Calculated properties

Ti4Mo3Al9 in P4/mmm, neutral Ti vacancy (site 3 of 3), 32-atom cell; GGA-PBEsol; density of states N(E) averaged over approximately EF ± 0.4 eV: 0.633 states/eV per atom
ZrSnPtSe6 in P3m1, Ga substituting for Pt, 1 in 4; rev-vdW-DF2; density of states N(E) averaged over approximately EF ± 0.4 eV: 0.248 states/eV per atom